VASP (PBEsol, Makov-Payne) predicts that lone Nb in polar HfO2 at Δμ(O) = −2 eV has a relaxation energy of the first electron of 0.791 eV, an optical depth of the first electron of 2.18 eV and a binding energy of 0.000 eV.